Calculated properties

Crystal & Space group & Method & Result \\
\hline
TiNbWAg & Pmmm & MACE-MPA-0 (machine-learned potential) & mean atomic volume 17 Å^3/atom \\
LaGaAl intermetallic & #194 & vdW-DF-cx & computed E$_{gap}$ 0.0 eV \\
hafnium zirconium platinum telluride (HfZrPtTe$_{6}$) & #8 & vdW-DF-cx & computed E$_{gap}$ 0.0 eV \\
calcium hafnium titanium antimonide (Ca$_{2}$HfTiSb$_{4}$) & #10 & MACE-MPA-0 (machine-learned potential) & arithmetic mean of the Voigt and Reuss shear moduli 28.88 GPa; Young's modulus (Voigt–Reuss–Hill average) 72.61 GPa; Poisson's ratio (Voigt–Reuss–Hill average) 0.257; isotropic aggregate V$_{P}$ 3.828 km/s; transverse acoustic velocity v$_{T}$ in polycrystalline form 2.189 km/s; Debye temperature derived from elastic moduli 240.4 K \\